PBE run on GeSi3 [P-4m2], -1.5% biaxial strain in the (100) plane finished: lattice constant c = 5.454 Å, density = 3.131 g/cm³, mean distance to the nearest neighbour = 2.368 Å, shortest distance from Ge to its first shell of neighbours = 2.394 Å, longest distance from Ge to its first shell of neighbours = 2.410 Å, strain normal to the (100) plane = 0.759 %
r2SCAN+rVV10 run on ordered Sn₀.₅Ge₀.₅Se₀.₂₅S₀.₂₅Te₀.₅ [Pm], ε_biax = +3% in the (001) plane, all other strains zero finished: calculated band gap = 0.65 eV